Computed values

GeCl₂ adsorbed on the α-cristobalite SiO₂ (101) surface (4.9 single silanols nm⁻²), coverage 0.61 per nm², intact
functional: RPBE-D3//r²SCAN+rVV10
remark: the same calculation in r2SCAN+rVV10 missed its lab check
adsorption energy (negative if bound): -0.70 eV